DFT results

HoBeB4 (space group Cmmm)
functional: r2SCAN
formation energy from the elements: -0.50 eV atom⁻¹

orthorhombic B$_4$HfW (space group Pbam), non-spin-polarized
functional: r2SCAN
formation energy from the elements: -0.53 eV atom⁻¹

orthorhombic BiF$_4$Rb (space group Ama2)
functional: r2SCAN
formation energy from the elements: -2.74 eV atom⁻¹

trigonal S$_2$Zr (space group P$\bar{3}$m1)
functional: HSE06+D3
formation energy from the elements: -1.75 eV atom⁻¹
experiment: formation enthalpy -569 kJ/mol (trigonal)

NaCd11 (space group I41/amd)
functional: r2SCAN
formation energy from the elements: -0.05 eV atom⁻¹

trigonal Br$_2$CHf$_2$ (space group P$\bar{3}$m1)
functional: r2SCAN+D4
formation energy from the elements: -1.38 eV atom⁻¹

orthorhombic LaPtSb$_3$ (space group Pbcm)
functional: r2SCAN
formation energy from the elements: -0.84 eV atom⁻¹

rhombohedral AlLa$_2$O$_6$Sc (space group R$\bar{3}$)
functional: r2SCAN
formation energy from the elements: -3.71 eV atom⁻¹

Li2CaO (space group P3m1)
functional: r2SCAN
formation energy from the elements: -1.53 eV atom⁻¹

Mo4BS8Br3 (space group P-6)
functional: r2SCAN+rVV10
formation energy from the elements: -0.87 eV atom⁻¹

tetragonal In$_2$LiNaTe$_8$Zn$_4$ (space group P$\bar{4}$2m)
functional: HSE06
formation energy from the elements: -0.66 eV atom⁻¹

tetragonal Cu$_3$InZn$_3$ (space group I4mm)
functional: r2SCAN
formation energy from the elements: -0.02 eV atom⁻¹

ScTiAl6 (space group Fm-3m)
functional: r2SCAN
formation energy from the elements: -0.44 eV atom⁻¹

K5Cu3O4 (space group P21)
functional: r2SCAN+U
formation energy from the elements: -1.18 eV atom⁻¹

orthorhombic Co$_3$GeSi$_5$ (space group Imm2)
functional: r2SCAN
formation energy from the elements: -0.31 eV atom⁻¹

CuAl4As2 (space group R-3m)
functional: r2SCAN
formation energy from the elements: -0.30 eV atom⁻¹

CaPr3Ni4 (space group P-6m2)
functional: r2SCAN
formation energy from the elements: -0.21 eV atom⁻¹

trigonal HgSe (space group P$\bar{3}$m1)
functional: rev-vdW-DF2
formation energy from the elements: -0.04 eV atom⁻¹
experiment: HgSe (sphalerite, F-43m): formation enthalpy -58.6 kJ/mol

orthorhombic CuO$_6$Pd$_3$ (space group Cmmm)
functional: r2SCAN+U
formation energy from the elements: -0.66 eV atom⁻¹

orthorhombic HfOsPdSb$_2$Zr (space group Pmm2)
functional: r2SCAN
formation energy from the elements: -0.78 eV atom⁻¹

tetragonal CaCu$_2$LaO$_4$ (space group I4/mmm)
functional: r2SCAN
formation energy from the elements: -2.19 eV atom⁻¹

tetragonal GaGe$_2$LiN$_4$ (space group I$\bar{4}$)
functional: HSE06
formation energy from the elements: -0.41 eV atom⁻¹

trigonal C$_6$HfNb$_2$Ta$_9$ (space group P31m)
functional: r2SCAN
formation energy from the elements: -0.68 eV atom⁻¹

orthorhombic Lu$_2$S$_5$Sn (space group Pmmn)
functional: r2SCAN
formation energy from the elements: -1.60 eV atom⁻¹

Cu5S2Cl3 (space group C2)
functional: r2SCAN
formation energy from the elements: -0.48 eV atom⁻¹

trigonal As$_2$Cl$_2$Mg (space group P$\bar{3}$m1)
functional: r2SCAN+rVV10
formation energy from the elements: -1.33 eV atom⁻¹

rhombohedral Li$_5$O$_{16}$Ti$_8$ (space group R$\bar{3}$m)
functional: r2SCAN
formation energy from the elements: -3.01 eV atom⁻¹

MnGe3O8 (space group Cmmm)
functional: r2SCAN
formation energy from the elements: -1.86 eV atom⁻¹

orthorhombic CuO$_2$Sc (space group Pna2$_1$)
functional: r2SCAN
formation energy from the elements: -2.29 eV atom⁻¹

trigonal AsKLiNa (space group P$\bar{3}$m1)
functional: r2SCAN
formation energy from the elements: -0.59 eV atom⁻¹

trigonal NaPS$_2$Sc$_2$ (space group P$\bar{3}$m1)
functional: r2SCAN+rVV10
formation energy from the elements: -1.92 eV atom⁻¹

Fe2O3 (space group Imm2)
functional: r2SCAN+U
formation energy from the elements: -1.54 eV atom⁻¹
experiment: Fe2O3 (R-3c): formation enthalpy -824.2 kJ/mol